Computed values

Calculations on the reaction SiH2I2* → SiHI2* + H* on Ni/Si-terminated NiSi(111) precovered with 1.9 acac per nm² (1.54 nm² cell, acac: acetylacetonate) with rev-vdW-DF2 (remark: not checked against measurements) yield a ΔE_rxn (species adsorbed separately) of -1.09 eV. With HSE06 ΔSCF on r2SCAN+rVV10 geometries, we obtain for a surface Cu atom (bonded to O; 0.9 Å below the adsorbate-free surface's top heavy atom; one of 4 alike) beside reacted GaMe3 (split into C2H6Ga (on O) and CH3O (with O from the slab, with no bond to the surface)) on bare Cu2O(111) surface (coverage 0.81 per nm²) (remark: its lab check passed, but had no case like this; another termination may be more stable; the surface is metastable, as it has a lower form; includes a rearrangement of the slab; other products may be lower; less sure for a transition metal in a compound) a XPS chemical shift of Cu 2p3/2 from the substrate component of 0.03 eV. With rev-vdW-DF2, we obtain for an ordered monolayer of the alcohol C4H10O (R-OH → RO* + H*, R = butyl, H* on a surface anion) on bare AlN(10-10) surface (4.32 molecules per nm², 2 per cell) (remark: not checked against measurements) a reaction energy per molecule relative to the uncoated surface and gas-phase molecules (negative = favorable) of -3.38 eV and an areal reaction energy ΔE/A (uncoated surface and gas as reference, ΔE < 0 favorable) of -14.6 eV/nm². Calculations on an O atom (bonded to 4 In; 3.87 Å from the defect) at interstitial H (charge -1; as H on metal; nearest metals In at 2.0 Å, In at 2.1 Å, In at 2.1 Å, In at 2.4 Å and In at 4.0 Å) in amorphous ternary oxide containing indium and gallium in a mole ratio of 3 to 1 with r²SCAN (remark: such values missed their lab check; a learned potential made the glass; usually not the lowest form at this charge) yield a ¹⁷O NMR quadrupolar coupling parameter C_Q of 1.54 MHz and an EFG asymmetry parameter η of 0.30.